First-principles data

Compound, Symmetry, System, Method, Remark, Result
beta-iron monoboride (001) surface, -, thickness t = 6.0 Å, DFT-LDA, -, magnetic moment per atom 0.85 μ_B/atom
Hf1 S4 Zr1, P2/m, "2D slab, 3-layer slab", PBE+D3(BJ), -, ionization potential 6.33 eV
Ti2ZrVO8, C222, -, DFT (PBE), -, average distance between Zr and its 6 nearest neighbours 2.079 Å
RhPt, R-3m, "Ni substituting for Pt, 12.5% Ni", DFT (PBEsol), -, density of states within about 0.4 eV of the Fermi energy 1.546 states/eV per atom; electron spin polarization in an energy window around EF -3.34 %
B4 V3 (100) surface, Immm, thickness t = 4.4 Å, DFT (PBEsol), -, density of states within about 0.2 eV of the Fermi energy 0.572 states/eV per atom
PdNiInSb, Pmn21, -, PET-OMat-S (machine-learned potential), -, formation energy -0.29 eV per atom
Br1 Cl5 Cs1 Rb1 Sn1, Imm2, -, rev-vdW-DF2, doubtful, mh* (harmonic average over directions) 1.593 m0
Ge1 O4 Sn3, P21, "2D slab, 1-layer", revTPSS, doubtful: it includes the strain energy of another functional's geometry, formation energy -1.19 eV per atom
Al1 In1 O3 (10-10) surface, P63/mmc, thickness t = 11.4 Å, rev-vdW-DF2, doubtful: it includes the strain energy of another functional's geometry, surface energy per unit area 1.17 J/m^2
Cl1 N1 Os2 P2, Pc, -, DFT-LDA, -, formation energy -0.09 eV per atom
C2 Hf5 N4 Nb1, P-3m1, "hafnium-site zirconium (Zr_Hf) (site 1 of 3), doped with 6.67% zirconium", DFT (PBEsol), -, density of states within about 0.4 eV of the Fermi energy 0.269 states/eV per atom
Al3InSb4, P-43m, -, DFT (PBEsol), -, linear birefringence (e-ray index minus o-ray index) 0.000